Calculated properties

BaCaSi (Pnma, #62); DFT-r2SCAN; total (electronic + ionic) dielectric constant 30.1
praseodymium oxyselenide (Pr2O2Se) (Amm2, #38); DFT-r2SCAN; total (electronic + ionic) dielectric constant 16.3
BaLa2S4 (I-42d, #122); r2SCAN+rVV10; total (electronic + ionic) dielectric constant 19.9
ThGe2N4 (I-4); DFT-r2SCAN; total (electronic + ionic) dielectric constant 19.3
LiCaAs (Pnma, #62); r2SCAN+rVV10; total (electronic + ionic) dielectric constant 16.2
Ba3Nd2Y2O9 (R32, #155); DFT-r2SCAN; total (electronic + ionic) dielectric constant 31.0
ordered Na0.5Li0.5I (Pna21, #33); r2SCAN+rVV10; total (electronic + ionic) dielectric constant 4.4
Mg(IO3)2 (P21); DFT-r2SCAN; total (electronic + ionic) dielectric constant 6.8
Tl2MgF4 (I4/mmm, #139); DFT-r2SCAN; total (electronic + ionic) dielectric constant 28.5
RbHgGeF7 (Cmcm, #63); DFT-r2SCAN; total (electronic + ionic) dielectric constant 6.0
CsSi4(SeH)3Se7 (R3, #146); r2SCAN+rVV10; total (electronic + ionic) dielectric constant 6.6
Ba2Mg(BO3)2 (R-3m, #166); DFT-HSE06; total (electronic + ionic) dielectric constant 12.1
K2NbSbO6 (I4/mmm, #139); DFT-r2SCAN; total (electronic + ionic) dielectric constant 40.3
GaTeF (Pnnm, #58); r2SCAN+rVV10; total (electronic + ionic) dielectric constant 10.5
dolomite-type barium titanium borate; DFT-HSE06; total (electronic + ionic) dielectric constant 16.5 [experimental value: static permittivity 11.5 (ceramic, at microwave frequency)]
ordered NaAgBr1.5Cl0.5 (P4/mmm, #123); DFT-r2SCAN; total (electronic + ionic) dielectric constant 12.8